formula, symmetry, system, functional, remark, result
Au2Mg4Zn, R-3m, -, DFT (LDA), -, density of states N(E) averaged over approximately EF ± 0.4 eV 0.279 states/eV per atom
AlB2, P6/mmm, "Ge_Al, 1 of 8 replaced", DFT-PBEsol, -, density of states N(E) averaged over approximately EF ± 0.4 eV 0.124 states/eV per atom
Ag2Zn3Ga2, C2/m, "(100) surface, 13.0 Å film", DFT-HSE06, doubtful: it includes the strain energy of another functional's geometry, surface energy 0.88 J/m²
InGa2N2As, P3m1, "(11-20) surface, 3.6 Å film", DFT-HSE06, -, theoretical Eg 2.77 eV
HfS6VZr, P312, -, r2SCAN+D3(BJ), -, magnetic moment 0.11 μB/atom
wurtz-kesterite CoLi2S4Sn, -, "Sb_Co, 1 of 4 replaced", DFT-HSE06, -, a-axis length 6.535 Å; b-axis length 6.867 Å; lattice parameter c 10.34 Å; ⟨d⟩ from the doped site to its 4 NNs 2.597 Å; ΔV/V (per-atom volumes) 3.125 %
InIr2U2, P4/mbm, "(100)-oriented surface, 7.6 Å slab", DFT-PBEsol, -, workfunction 3.31 eV
HgSeSn, P3m1, "(11-20)-oriented surface, 6.2 Å slab", TASK, -, ionization potential (IP) 5.04 eV
NbRh, Pmma, "Cu substituting for Rh (site 1 of 2), 1 in 12", DFT-PBEsol, -, density of states N(E) averaged over approximately EF ± 0.4 eV 0.865 states/eV per atom
HfNbZn2, P4/mmm, "Ta_Hf, 1 of 8 replaced", optB88-vdW, doubtful: it includes the strain energy of another functional's geometry, substitutional energy 0.39 eV
AgAuIn4Yb2, Amm2, -, DFT-r2SCAN, -, mean atomic volume 23.3 Å^3/atom
Ag4AuPd, C2/m, -, AM05, doubtful: it includes the strain energy of another functional's geometry, ΔEf -0.05 eV per atom
GeAs2, -, "neutral Ge-on-As antisite (site 4 of 4) in a sheet, 48-atom cell", DFT-HSE06, -, electron affinity (EA) 4.69 eV
ZrInTe, P4/nmm, "I substituting for Te, 1 in 8", DFT-HSE06, -, density of states N(E) averaged over approximately EF ± 0.4 eV 0.356 states/eV per atom
Co2GaIr, F-43m, "(110)-oriented surface, 4.1 Å slab", vdW-DF, -, workfunction 4.68 eV
Fe4Ni5Pt4, P-1, "Va_Fe^0, 26 atoms per supercell, pure elements as reference", DFT-r2SCAN, -, formation enthalpy 1.79 eV